At the r2SCAN+U level, infinite-layer SrFeO2 shows an electron effective mass m* of 0.37 m_e.
At the r2SCAN meta-GGA level, Cs4ThMo4O16 (P2/c) shows an electron effective mass m* of 11.00 m_e.
According to r2SCAN+rVV10, monoclinic AgGe2AsSe6 (C2/c, No. 15) has an electron effective mass m* of 0.74 m_e.
At the r2SCAN+rVV10 level, orthorhombic Cs2NaTlSb2 (Ibam, No. 72) shows an electron effective mass m* of 0.71 m_e.
At the r2SCAN+U+rVV10 level, monoclinic SrCdMn2Cl8 (P2/m, No. 10) shows an electron effective mass m* of 0.56 m_e.
According to r2SCAN+U, CaCoTe2O8 (Cmmm) has an electron effective mass m* of 0.44 m_e.
According to r2SCAN meta-GGA, trigonal BaGaSnH (P3m1, No. 156) has an electron effective mass m* of 0.05 m_e.
At the r2SCAN meta-GGA level, orthorhombic KNa2NpO4 (Fmmm, No. 69) shows an electron effective mass m* of 28.00 m_e.
At the r2SCAN+rVV10 level, monoclinic CeBiBr6 (C2/m, No. 12) shows an electron effective mass m* of 9.90 m_e.
At the r2SCAN+U level, trigonal Mg2Ti4O9 (P-3c1, No. 165) shows an electron effective mass m* of 6.10 m_e.
According to r2SCAN+rVV10, rhombohedral NH4SnBr3 (R3, No. 146) has an electron effective mass m* of 0.47 m_e.
At the r2SCAN meta-GGA level, tetragonal AgGaO2 (I-42d, No. 122) shows an electron effective mass m* of 0.23 m_e.
At the r2SCAN+U level, rhombohedral MgNiF6 (R-3, No. 148) shows an electron effective mass m* of 11.00 m_e.
According to r2SCAN+rVV10, triclinic C9H7Mo2N7O6 (P-1, No. 2) has an electron effective mass m* of 3.50 m_e.
At the r2SCAN meta-GGA level, monoclinic BaW2TeO9 (P21, No. 4) shows an electron effective mass m* of 3.40 m_e.
At the r2SCAN+rVV10 level, SnC2O4 (C2/c) shows an electron effective mass m* of 5.30 m_e.